hexagonal rubidium antimonide (P6$_{3}$/mmc) by DFT-HSE06 → high-frequency dielectric constant ε$_{∞}$ 5.99, optical index n 2.45, birefringence δ 0.147, electronic zero-frequency reflectivity R(0) 0.176, electronic polarisability 28.6 Å³ per formula unit
Mn$_{2}$TiO$_{4}$ (manganese orthotitanate) (P4$_{3}$22) by DFT-HSE06 → high-frequency dielectric constant ε$_{∞}$ 4.57, optical index n 2.14, birefringence δ 0.007, electronic zero-frequency reflectivity R(0) 0.132, electronic polarisability 10.6 Å³ per formula unit
C$_{3}$H$_{9}$F$_{6}$N$_{3}$O$_{2}$V$_{2}$ (P222$_{1}$) by DFT-HSE06 → high-frequency dielectric constant ε$_{∞}$ 2.36, optical index n 1.54, birefringence δ 0.067, electronic zero-frequency reflectivity R(0) 0.045, electronic polarisability 18.3 Å³ per formula unit
ZnCr2SnO6 (R3) by DFT-HSE06 → high-frequency dielectric constant ε$_{∞}$ 4.60, optical index n 2.14, birefringence δ 0.024, electronic zero-frequency reflectivity R(0) 0.133, electronic polarisability 13.7 Å³ per formula unit
MnLi$_{2}$Br$_{4}$ (Cmmm) by DFT-HSE06 → high-frequency dielectric constant ε$_{∞}$ 3.35, optical index n 1.83, birefringence δ 0.064, electronic zero-frequency reflectivity R(0) 0.086, electronic polarisability 17.6 Å³ per formula unit
MoCa$_{3}$O$_{6}$ (P2$_{1}$/c) by DFT-HSE06 → high-frequency dielectric constant ε$_{∞}$ 4.11, optical index n 2.03, birefringence δ 0.042, electronic zero-frequency reflectivity R(0) 0.115, electronic polarisability 15.5 Å³ per formula unit
Sr$_{3}$O$_{5}$C (I4/mcm) by DFT-HSE06 → high-frequency dielectric constant ε$_{∞}$ 3.23, optical index n 1.80, birefringence δ 0.006, electronic zero-frequency reflectivity R(0) 0.081, electronic polarisability 11.8 Å³ per formula unit
BiN$_{2}$F$_{3}$ (P2$_{1}$/m) by r2SCAN and r2SCAN+rVV10 → high-frequency dielectric constant ε$_{∞}$ 2.39, ionic dielectric constant 6.78, optical index n 1.55, birefringence δ 0.167, electronic zero-frequency reflectivity R(0) 0.046, electronic polarisability 7.92 Å³ per formula unit
TiTl$_{2}$O$_{3}$ (Pnma) by DFT-r2SCAN → high-frequency dielectric constant ε$_{∞}$ 5.13, ionic dielectric constant 8.97, optical index n 2.26, birefringence δ 0.086, electronic zero-frequency reflectivity R(0) 0.150, electronic polarisability 16.0 Å³ per formula unit
NiYSb (F$\bar{4}$3m) by DFT-HSE06 → high-frequency dielectric constant ε$_{∞}$ 15.0, optical index n 3.87, birefringence δ 0.000, electronic zero-frequency reflectivity R(0) 0.348, electronic polarisability 12.5 Å³ per formula unit
chalcopyrite AlGaP$_{2}$ by DFT-r2SCAN → high-frequency dielectric constant ε$_{∞}$ 8.29, ionic dielectric constant 2.13, optical index n 2.88, birefringence δ 0.000, electronic zero-frequency reflectivity R(0) 0.235, electronic polarisability 13.8 Å³ per formula unit
RbFeF3 (Cmmm) by r2SCAN+U and HSE06 → high-frequency dielectric constant ε$_{∞}$ 2.33, ionic dielectric constant 4.52, optical index n 1.53, birefringence δ 0.015, electronic zero-frequency reflectivity R(0) 0.044, electronic polarisability 5.33 Å³ per formula unit
LiScAs2O7 (C2) by DFT-r2SCAN (remark: has imaginary modes) → high-frequency dielectric constant ε$_{∞}$ 3.21, optical index n 1.79, birefringence δ 0.021, electronic zero-frequency reflectivity R(0) 0.080, electronic polarisability 13.9 Å³ per formula unit, ω$_{LO}$,max 1007 cm-1
RbMnO$_{4}$ (rubidium permanganate) (Pnma) by DFT-r2SCAN → high-frequency dielectric constant ε$_{∞}$ 2.76, optical index n 1.66, birefringence δ 0.018, electronic zero-frequency reflectivity R(0) 0.062, electronic polarisability 9.06 Å³ per formula unit, ω$_{LO}$,max 1027 cm-1
CsNdP$_{4}$O$_{12}$ (cesium neodymium tetraphosphate) (P2$_{1}$) by DFT-r2SCAN → high-frequency dielectric constant ε$_{∞}$ 2.44, ionic dielectric constant 3.81, optical index n 1.56, birefringence δ 0.006, electronic zero-frequency reflectivity R(0) 0.048, electronic polarisability 22.3 Å³ per formula unit
Co$_{2}$O$_{5}$P (C2/c) by DFT-HSE06 → high-frequency dielectric constant ε$_{∞}$ 4.63, optical index n 2.15, birefringence δ 0.412, electronic zero-frequency reflectivity R(0) 0.133, electronic polarisability 11.3 Å³ per formula unit